First-principles data

Task: estimate the transition-state theory with Eckart tunneling on r2SCAN-D4//ωB97X-D3(BJ) result for the homogeneous gas-phase protolytic reaction between SiF₂(NH₂)₂ and NH₃ producing SiF(NH₂)₃ and HF (remark: the same calculation in ωB97M-V missed its lab check on rates).
Answer: log10 of the high-pressure-limit rate constant (cm³ molecule⁻¹ s⁻¹) at 100 °C -24.7, log10 of the high-pressure-limit rate constant (cm³ molecule⁻¹ s⁻¹) at 200 °C -22.5, log10 of the high-pressure-limit rate constant (cm³ molecule⁻¹ s⁻¹) at 300 °C -21.0 and log10 of the high-pressure-limit rate constant (cm³ molecule⁻¹ s⁻¹) at 400 °C -20.0

Task: estimate the transition-state theory with Eckart tunneling on CCSD(T)//ωB97X-D3(BJ) result for the gas-phase ligand exchange CrO2Cl2 + SiH3N(CH3)2 → CrO2(N(CH3)2)Cl + SiH3Cl (remark: not checked against measurements; its basis overbinds saddles with such heavy atoms, so the barrier is probably too low).
Answer: log10 of the high-pressure-limit rate constant (cm³ molecule⁻¹ s⁻¹) at 100 °C -18.5, log10 of the high-pressure-limit rate constant (cm³ molecule⁻¹ s⁻¹) at 200 °C -18.1, log10 of the high-pressure-limit rate constant (cm³ molecule⁻¹ s⁻¹) at 300 °C -17.7 and log10 of the high-pressure-limit rate constant (cm³ molecule⁻¹ s⁻¹) at 400 °C -17.4